Computed values

Crystal & Symmetry & Method & Result \\
\hline
MoNa$_{4}$O$_{5}$ & P$\bar{1}$ & DFT-r2SCAN & average QTAIM charge of Na 0.87 e; average QTAIM charge of Mo 2.74 e; average QTAIM charge of O -1.25 e \\
Na$_{6}$Se$_{7}$Sn$_{2}$ & C2/c & r2SCAN+rVV10 & average QTAIM charge of Na 0.86 e; average QTAIM charge of Sn 1.27 e; average QTAIM charge of Se -1.10 e \\
Ga$_{2}$PV$_{6}$ & P$\bar{6}$2m & DFT-r2SCAN & average QTAIM charge of V 0.68 e; average QTAIM charge of Ga -1.08 e; average QTAIM charge of P -1.90 e \\
C$_{6}$H$_{6}$N$_{4}$O$_{4}$ & Cc & r2SCAN+rVV10 & average QTAIM charge of C 0.22 e; average QTAIM charge of H 0.31 e; average QTAIM charge of O -0.53 e; average QTAIM charge of N -0.27 e \\
NbWRhIr & I-4m2 & DFT-r2SCAN & average QTAIM charge of Nb 1.27 e; average QTAIM charge of W 0.63 e; average QTAIM charge of Rh -0.72 e; average QTAIM charge of Ir -1.18 e \\
ordered Na$_{1.5}$Li$_{0.5}$ZrSe$_{3}$ & C2/m & DFT-r2SCAN & average QTAIM charge of Na 0.86 e; average QTAIM charge of Li 0.91 e; average QTAIM charge of Zr 2.10 e; average QTAIM charge of Se -1.28 e \\
Mo$_{14}$NbW & P4/mmm & DFT-r2SCAN & average QTAIM charge of Nb 0.69 e; average QTAIM charge of W -0.19 e; average QTAIM charge of Mo -0.04 e \\
full-Heusler AlMnNi$_{2}$ & - & DFT-r2SCAN & average QTAIM charge of Ni -1.17 e; average QTAIM charge of Mn 0.58 e; average QTAIM charge of Al 1.76 e \\
BaF$_{9}$Fe$_{2}$Na & P2$_{1}$/c & r2SCAN+U & average QTAIM charge of Na 0.92 e; average QTAIM charge of Ba 1.77 e; average QTAIM charge of Fe 2.13 e; average QTAIM charge of F -0.77 e \\
Au$_{6}$HfZn$_{5}$ & P2/m & DFT-r2SCAN & average QTAIM charge of Hf 1.86 e; average QTAIM charge of Au -0.79 e; average QTAIM charge of Zn 0.57 e \\
C$_{3}$H$_{8}$BrNPd & P2$_{1}$/c & r2SCAN+rVV10 & average QTAIM charge of N -1.13 e; average QTAIM charge of H 0.20 e; average QTAIM charge of Pd 0.45 e; average QTAIM charge of C -0.12 e; average QTAIM charge of Br -0.60 e \\
Nb8Al & Fmmm & DFT-r2SCAN & average QTAIM charge of Nb 0.01 e; average QTAIM charge of Al -0.11 e \\
Ga$_{3}$NiTa$_{2}$ & P6$_{3}$/mmc & DFT-r2SCAN & average QTAIM charge of Ta 0.70 e; average QTAIM charge of Ni -0.63 e; average QTAIM charge of Ga -0.26 e \\
FeSb3(PO4)6 & R3 & r2SCAN+U & average QTAIM charge of Fe 2.12 e; average QTAIM charge of Sb 3.31 e; average QTAIM charge of P 3.91 e; average QTAIM charge of O -1.48 e \\
AcInO$_{2}$Se & P2$_{1}$/m & DFT-r2SCAN & average QTAIM charge of In 1.70 e; average QTAIM charge of Ac 2.21 e; average QTAIM charge of O -1.37 e; average QTAIM charge of Se -1.17 e \\
Br$_{3}$K$_{4}$N$_{2}$ & C2/c & r2SCAN+rVV10 & average QTAIM charge of K 0.84 e; average QTAIM charge of N -0.42 e; average QTAIM charge of Br -0.84 e \\
C$_{6}$H$_{6}$BrFeNO$_{3}$S$_{2}$ & P2$_{1}$/c & r2SCAN+rVV10 & average QTAIM charge of N -1.29 e; average QTAIM charge of H 0.07 e; average QTAIM charge of Fe 0.97 e; average QTAIM charge of C 0.67 e; average QTAIM charge of O -1.19 e; average QTAIM charge of S -0.01 e \\
C19H15NO2 & P-1 & r2SCAN+rVV10 & average QTAIM charge of C 0.12 e; average QTAIM charge of H 0.10 e; average QTAIM charge of O -1.24 e; average QTAIM charge of N -1.31 e \\
RhTa$_{3}$ & P4/mmm & DFT-r2SCAN & average QTAIM charge of Ta 0.43 e; average QTAIM charge of Rh -1.30 e \\
CaScAgSn & F-43m & DFT-r2SCAN & average QTAIM charge of Ca 1.32 e; average QTAIM charge of Sc 1.45 e; average QTAIM charge of Ag -1.09 e; average QTAIM charge of Sn -1.67 e \\
Ti4InGaN2 & P-6m2 & DFT-r2SCAN & average QTAIM charge of Ti 1.43 e; average QTAIM charge of In -0.86 e; average QTAIM charge of Ga -1.02 e; average QTAIM charge of N -1.93 e \\
rhombohedral Ir₃MnY₂ & R3̄m, rhombohedral & DFT-r2SCAN & average QTAIM charge of Y 1.67 e; average QTAIM charge of Mn 0.52 e; average QTAIM charge of Ir -1.29 e \\
GeNiO$_{6}$Te & P$\bar{3}$1c & r2SCAN+U & average QTAIM charge of Ni 1.45 e; average QTAIM charge of Ge 2.54 e; average QTAIM charge of Te 3.44 e; average QTAIM charge of O -1.24 e \\
AuMgSr$_{2}$ & R3m & DFT-r2SCAN & average QTAIM charge of Sr 0.97 e; average QTAIM charge of Mg 0.94 e; average QTAIM charge of Au -2.88 e \\
Bi$_{2}$K & Fd$\bar{3}$m & r2SCAN+rVV10 & average QTAIM charge of K 0.76 e; average QTAIM charge of Bi -0.38 e \\
Ru$_{2}$Si$_{2}$Sr & I4/mmm & DFT-r2SCAN & average QTAIM charge of Sr 1.41 e; average QTAIM charge of Ru -1.01 e; average QTAIM charge of Si 0.31 e \\
Co$_{8}$NiZr$_{3}$ & R3m & DFT-r2SCAN & average QTAIM charge of Zr 1.49 e; average QTAIM charge of Co -0.52 e; average QTAIM charge of Ni -0.35 e \\
Sr2CuIrO6 & I4/m & r2SCAN+U & average QTAIM charge of Sr 1.64 e; average QTAIM charge of Cu 1.28 e; average QTAIM charge of Ir 2.23 e; average QTAIM charge of O -1.13 e \\
CaMgSr$_{4}$ & P4/mmm & DFT-r2SCAN & average QTAIM charge of Sr 0.69 e; average QTAIM charge of Ca -1.03 e; average QTAIM charge of Mg -1.74 e \\
Be$_{12}$Nb & I4/mmm & DFT-r2SCAN & average QTAIM charge of Nb 0.64 e; average QTAIM charge of Be 0.94 e \\
Mg5MoRh6 & Immm & DFT-r2SCAN & average QTAIM charge of Mg 1.59 e; average QTAIM charge of Mo 0.88 e; average QTAIM charge of Rh -1.47 e \\
Al(NH3)2I3 & C2/m & r2SCAN+rVV10 & average QTAIM charge of Al 2.36 e; average QTAIM charge of N -1.37 e; average QTAIM charge of H 0.44 e; average QTAIM charge of I -0.76 e \\